DFT results

[r²SCAN+rVV10] (2×2) adatom and rest-atom reconstruction of bare Si(111), surface Si atom (bonded to 3 Si, and to O of the adsorbate; 0.2 Å above the adsorbate-free surface's top heavy atom) beside reacted acetic acid (inserted into a surface Si-Si bond), coverage 0.65 per nm² (remark: the real surface's full reconstruction is left out; other products may be lower): shortest Si-Si bond distance = 2.40 Å, d_max(Si–Si) = 2.56 Å, surface–adsorbate Si–O bond length = 1.62 Å